First-principles data

| Compound | Symmetry | System | Method | Mean outward shift of the defect site's first shell of neighbours [Å] | Largest shift of a host atom [Å] |
|---|---|---|---|---|---|
| Al2 Ga1 In1 O6 | Cm, no. 8 | neutral vacant O site (next to 3 Al and 1 Ga), 30-atom simulation cell | DFT-LDA | -0.069 | 0.853 |
| In2Ga2As3P | Fmm2 | neutral Ga-on-In antisite, under -1% of biaxial strain in the (010) plane ({100} on the underlying tetragonal axes), 32-atom cell | GGA-PBEsol | -0.134 | 0.140 |
| ordered Sn<sub>0.0625</sub>Ge<sub>0.0625</sub>Si<sub>0.875</sub> | P-4m2, no. 115 | neutral Sn-on-Si antisite defect (site 1 of 4), 32-atom simulation cell | r²SCAN | 0.169 | 0.171 |
| Li2 Si1 | R-3m, no. 166 | neutral vacant Li site (13-fold site), 24-atom simulation cell | r²SCAN | -0.041 | 0.189 |
| ordered Hf<sub>0.5</sub>Zr<sub>0.5</sub>C | P4/mmm, no. 123 | neutral vacant Zr site, 32-atom simulation cell | GGA-PBEsol | 0.085 | 0.087 |
| ordered Cd<sub>0.5</sub>Zn<sub>0.5</sub>O | Cm, no. 8 | neutral vacant O site (site 4 of 6), 36-atom simulation cell | GGA-PBE | -0.054 | 0.397 |
| InAlP2 | Pmc21 | neutral Al-on-In antisite, 32-atom cell | GGA-PBEsol | -0.138 | 0.141 |
| Cu1 Ni1 Si1 | F-43m, no. 216 | neutral Cu-on-Ni antisite defect, 24-atom simulation cell | GGA-PBEsol | 0.038 | 0.092 |
| ordered Al<sub>1.5</sub>Ga<sub>0.5</sub>O<sub>3</sub> | Cm, no. 8 | neutral vacant Al site (site 2 of 3), 30-atom simulation cell | r²SCAN | 0.086 | 0.150 |
| rhombohedral BiFeO<sub>3</sub> | - | neutral Fe-on-Bi antisite defect, 30-atom simulation cell | GGA-PBE | -0.234 | 0.429 |
| gray selenium (Se) | - | neutral monovacancy, 27-atom simulation cell | GGA-PBEsol | -0.147 | 0.208 |
| Cu1 Li1 S8 Zr4 | I-4m2, no. 119 | neutral Cu-on-S antisite defect (next to 1 Li and 3 Zr), 28-atom simulation cell | GGA-PBE | 0.537 | 1.768 |
| NbMo3S8 | P-6m2 | neutral S vacancy (site 4 of 4), 36-atom cell | PBE+D3(BJ) | 0.056 | 0.060 |
| CdBiS2Br | C2/m | neutral S vacancy (4-fold site), 30-atom cell | r²SCAN | -0.086 | 0.335 |
| Ca1 F2 | Fm-3m, no. 225 | neutral vacant Ca site, 24-atom simulation cell | GGA-PBEsol | 0.153 | 0.153 |
| C1 Nb1 Ta1 | P3m1, no. 156 | neutral vacant C site, 27-atom simulation cell | r²SCAN | 0.046 | 0.049 |
| Al3 Ga3 P1 Sb5 | P3m1, no. 156 | neutral vacant Al site (site 2 of 3), 36-atom simulation cell | DFT-LDA | -0.400 | 0.404 |
| β-AuSe | C2/m, no. 12 | neutral vacant Se site, 36-atom simulation cell | PBE+D3(BJ) | -0.660 | 1.708 |
| Ba1 O4 Sr1 Ti1 | I4mm, no. 107 | neutral Ba-on-Sr antisite defect, 35-atom simulation cell | GGA-PBEsol | 0.049 | 0.077 |
| Cd1 Sb2 Zr1 | P3m1, no. 156 | neutral vacant Zr site, 36-atom simulation cell | GGA-PBE | -0.034 | 0.192 |
| Si3 Ti2 Zr3 | P6<sub>3</sub>/mcm, no. 193 | neutral vacant Zr site, 32-atom simulation cell | r²SCAN | -0.008 | 0.051 |
| Ag1 O3 Ta1 | R-3c, no. 167 | neutral vacant Ta site, 40-atom simulation cell | GGA-PBEsol | 0.167 | 0.995 |
| HfTa2NbC4 | C2/m | neutral C vacancy (next to 1 Hf, 2 Nb and 3 Ta), 32-atom cell | r²SCAN | 0.097 | 0.118 |
| Os1 Ta2 V1 | Fm-3m, no. 225 | neutral vanadium-on-Ta antisite defect, 32-atom simulation cell | GGA-PBE | -0.030 | 0.041 |
| CsCl-type TiRu | - | neutral vacant Ti site, 32-atom simulation cell | GGA-PBE | 0.023 | 0.080 |
| Ge1 O8 Si1 Zr2 | C2, no. 5 | neutral vacant O site (next to 1 Si), 24-atom simulation cell | r²SCAN | -0.176 | 0.178 |
| C1 Ge1 Si4 | P3m1, no. 156 | neutral vacant Ge site, 24-atom simulation cell | r²SCAN | -0.278 | 0.297 |
| WSiC2 | P3m1 | neutral C-on-Si antisite (site 1 of 2), 32-atom cell | GGA-PBE | -0.217 | 0.350 |
| ordered Hf<sub>0.25</sub>Ti<sub>0.75</sub>O<sub>2</sub> | Pm, no. 6 | neutral vacant O site (site 8 of 8), 24-atom simulation cell | DFT-LDA | -0.044 | 0.369 |
| Ga4Se3S | P3m1 | neutral Se vacancy (site 1 of 3), 32-atom cell | PBE+D3(BJ) | -0.216 | 0.224 |
| Al8 As7 Bi1 | Pmm2, no. 25 | neutral vacant Al site (site 3 of 6), 32-atom simulation cell | GGA-PBEsol | -0.201 | 0.287 |
| La3 O6 Y1 | P3m1, no. 156 | neutral vacant O site (site 5 of 6), 30-atom simulation cell | GGA-PBE | 0.102 | 0.114 |